| Compound | Space group | Case | Method | Remark | top zone-centre optical mode [cm⁻¹] |
|---|---|---|---|---|---|
| Y₂LaNi | P4mm, #99 | - | GGA-PBEsol | without LO-TO splitting | 140 |
| Ti₃Pt₄ | I4/mmm, #139 | uniaxial strain ∥ [100]: +1.6% | MEAM (force field) | without LO-TO splitting | 317 |
| Ag₄SnSb | P4/mmm, #123 | ε_biax = +1% in the (110) plane | PET-MAD-S 1.6 (machine-learned potential) | without LO-TO splitting | 141 |
| MoAl₃ | P6₃/mmc, #194 | - | EAM (force field) | without LO-TO splitting | 289 |
| TaNbAsP | Pmm2, #25 | ε_biax = -2% in the (001) plane | SevenNet-l3i5 (machine-learned potential) | without LO-TO splitting | 353 |
| Cd₃HgS₃Se | R3m, #160 | - | Stillinger-Weber (force field) | without LO-TO splitting | 366 |
| K₂TeSOF₄ | Cm, #8 | at the lattice parameters of Rb₂TeSOF₄ | GGA-PBEsol | without LO-TO splitting | 782 |
| Sr₃Al₂As₄ | C2/c, #15 | 1.5 GPa | r²SCAN | without LO-TO splitting | 357 |
| YZrAl₆ | P6̄m2, #187 | - | PET-OMat-S (machine-learned potential) | without LO-TO splitting | 321 |
| TiSi₃C₄ | Cm, #8 | - | MACE-MPA-0 (machine-learned potential) | without LO-TO splitting | 680 |
| Ba3HfTi2O9 | P-3m1 | - | SevenNet-0 (machine-learned potential) | without LO-TO splitting | 741 |
| LaYMn₂Co₂As₄ | C222, #21 | at the lattice parameters of LaYMn₂Co₂P₄ | MACE-MPA-0 (machine-learned potential) | without LO-TO splitting | 347 |
| Ta₂O₅ | Cmmm, #65 | ε_biax = +1.2% in the (100) plane | GGA-PBEsol | without LO-TO splitting | 829 |
| Nb2Pb | I4/mmm | - | LDA | without LO-TO splitting | 209 |
| RbLiZnF₆ | P312, #149 | uniaxial strain ∥ [0001]: +0.75% | LDA | without LO-TO splitting | 507 |
| IrNiGe₄ | P4/mmm, #123 | - | GGA-PBEsol | without LO-TO splitting | 232 |